Calculated properties

[ωB97M-V//ωB97X-D3(BJ)] gas-phase ion-pair formation e⁻ + HfEt(NMe2)3 → Hf(NMe2)3⁺ + C2H5⁻ + e⁻ (remark: not checked against measurements): thermochemical threshold at 0 K = 8.77 eV
[HSE06 ΔSCF on r2SCAN geometries] amorphous indium-zinc oxide (1:3 In:Zn), In atom (with a share of the trapped electrons; neighbours O at 2.16, 2.20, 2.27, 2.36 and 2.44 Å; nearest metal Zn at 3.07 Å; 1.9 Å from the defect) at an O vacancy (charge 0; the missing O was bonded to 2 In and 1 Zn; nearest metals Zn at 1.6 Å, In at 1.9 Å, In at 2.3 Å, Zn at 2.7 Å and Zn at 3.1 Å) (remark: not checked against measurements; a learned potential made the glass; it may ionize in a larger cell): core-electron binding energy shift ΔCEBE of In 3d from the In mean in the defect-free film = -0.53 eV
[PBE0-D3(BJ) on r2SCAN+rVV10 geometries] a-SiCN:H (39 at.% H, Si36N22C28H54), reaction Si-CH3 + HF → Si-F + CH4 of one molecule with one Si-CH3 bond, site selected for a low-lying product state, Si–C distance 1.85 Å, first shell of 2 N and 2 C for the attacked Si, 3 H and 1 Si for the leaving C, Si–C–neighbor angles 108°, 110°, 114° (remark: the glass is a bond-switching model; the highest of 2 saddles): calculated transition-state band gap at Γ = 5.48 eV
[PBE0-D3(BJ) on r2SCAN+rVV10 geometries] Si27C18O45H54 model of porous organosilicate glass (SiCOH) with two methyls for every three silicon atoms, one Ne atom, one amorphous cell, at the diffusion path's bottleneck, nearest atom 2.89 Å from its center in the gas-free matrix, minimum penetrant–matrix distance Ne–H 2.91 Å (remark: not checked against measurements; the glass is a bond-switching model; a lower path may be missing; the top is approximate, as no saddle converged): Ea for permeation (highest transition state on the easiest route through the glass vs. the free gas) = -0.05 eV, overall diffusion barrier along the optimal minimum-energy path (MEP) through the glass, referenced to the lowest-energy site = 0.02 eV
[DFT (PBEsol)] S at the coincidence interface of Cu(111) with β-Si3N4(0001), one solute atom per 0.50 nm², matched at 9:1 surface cells, rotated by 0°, Si3N4 strained by -0.3% and -0.3% (remark: not checked against measurements; an idealized interface, with no sites tried inside the Si3N4): energy change on moving the solute from a substitutional site in bulk Cu to the most stable segregation site = -0.55 eV
[HSE06 on r2SCAN geometries] amorphous In-Ga-Zn-O (In:Ga:Zn = 1:2:1), Zn atom (neighbours O at 1.93, 1.98, 2.02 and 2.04 Å; nearest metal Ga at 2.82 Å; 3.84 Å from the defect) at an O vacancy (charge +1; the missing O was bonded to 1 In and 2 Ga; nearest metals Ga at 1.6 Å, Ga at 2.8 Å, In at 2.8 Å, In at 2.9 Å and Zn at 3.2 Å) (remark: a learned potential made the glass; this form is never the stable one in HSE06): s-like net spin within the atom's PAW radius = 0.003 electrons, p-projected spin density integrated over the atomic PAW sphere = 0.000 electrons, d spin density integrated over the atom's PAW sphere = 0.002 electrons
[PBEsol ΔSCF on r2SCAN+rVV10 geometries] clean (110)-oriented NiAl surface, surface Al atom (bonded to 6 Ni and 4 Al, and to O of the adsorbate; level with the adsorbate-free surface's top heavy atom; one of 2 alike) beside intact adsorbed acetone, coverage = 1.08/nm2 (remark: its lab check passed, but had no case like this; its calibration, in a metal, may not carry over): Fermi-referenced Al 2p3/2 XPS binding energy calibrated to a single measured peak = 72.88 eV
[ωB97M-V/SMD//B3LYP-D4] SiON wet-etch step in which F⁻ cleaves the Si-N bond of the model cluster Si(OSiH3)3-NHSiH3 in water, 1 M etchant, 3 more waters treated explicitly, associative channel (remark: this method missed its lab check; the change with temperature is unreliable; ωB97M-V's Si-N barriers are far below those from measured etch rates): effective activation Gibbs energy at 80 °C (maximum rise above the lowest preceding minimum, reactants included) = 97.9 kJ mol⁻¹, lg(k/s⁻¹) per bond from Eyring theory at 80 °C and c(etchant) = 1 mol/L = -1.6
[r2SCAN+rVV10 on r2SCAN geometries] monoclinic-phase HfO2(-111) without adsorbates, one impact of a neutral 35 eV Ar atom, incident along the normal, on a line that passes 0.80 Å from O 1.2 Å below the top and 1.59 Å from Hf 1.2 Å below the top, slab at 0 K, at the moment of the greatest force on the projectile (remark: not checked against measurements; one trajectory, not a mean): potential energy referenced to the undisturbed surface and a distant projectile = 16.48 eV
[rev-vdW-DF2//r2SCAN+rVV10] amorphous Si3N4 with 4.3×10¹⁴ cm⁻² NH2 and 4.3×10¹⁴ cm⁻² NH, reaction C6H4N3* + H2O → benzotriazole + OH* at a full inhibitor layer of benzotriazole (bound by benzotriazole + NH2* → C6H4N3* + NH3; 3.4 per nm²), slab cell with a surface area of 1.16 nm² (remark: r2SCAN+rVV10 missed its lab check on layers' densities and losses; its edge-sharing tetrahedra may be unusually reactive; one patch of a glass that a learned potential made; the saddle covers only part of the step; the slab has a lower form; the top comes before the co-reactant splits): reaction barrier from the adsorbed state = 1.71 eV, ΔETS (vs. separated reactants) = 1.13 eV
[r2SCAN+rVV10//rev-vdW-DF2] TiCpCl adsorbed on Si-terminated C49-TiSi2(021) (axes a < c < b) (remark: the same calculation in rev-vdW-DF2 missed its lab check; the surface itself rearranges): formation energy ΔEf with respect to solid titanium and gaseous CH4, HCl and H2 = 2.01 eV
[rev-vdW-DF2] *CH3CCCCH3 + *O → *CH3CCCCH2 + *OH on Mo(110) (remark: this method missed its lab check): activation energy relative to the separately adsorbed reactants = 1.44 eV